SiFCH3 adsorbed on Si-terminated IrSi(011) (axes b < a < c) / rev-vdW-DF2 / closest Si(ads)–Ir(surf) contact: 2.34 Å / internal C-H bond length of the adsorbate: 1.10 Å / internal C-Si bond length of the adsorbate: 1.87 Å / internal Si-F bond length of the adsorbate: 1.62 Å
SiH3SiH2(ads) on Ir(111) with an initial acetylacetonate coverage of 3.1 per nm², 1.61 nm² cell, acac: acetylacetonate / rev-vdW-DF2 (remark: the layer rearranges into a higher form than its reference, and a lower one may exist; the layer has a lower arrangement that the search missed; the search may have missed a lower arrangement of the layer) / closest Si(ads)–Ir(surf) contact: 2.31 Å / closest H(ads)–Ir(surf) contact: 1.65 Å / d_max(Si-H) within the adsorbate: 1.87 Å / intra-adsorbate Si–Si bond length: 2.37 Å